DFT results

* (11-20) hexagonal Ta2BP surface (P6_3/mmc), 6.6 Å film: r2SCAN meta-GGA surface energy 3.2 J/m²
* (1 0 0) tetragonal Sr2CuGe2O7 surface (P-42_1m), 12.4 Å film: DFT (PBEsol) surface energy 0.9 J/m²
* (1 0 0) monoclinic In6P5As surface (C2), 18.8 Å film: DFT-LDA (remark: doubtful: it includes the strain energy of another functional's geometry) surface energy 0.8 J/m²
* (1 1 0) cubic Li2O surface (Fm-3m), 4.9 Å film: rigid-ion Morse (force field) surface energy 0.9 J/m²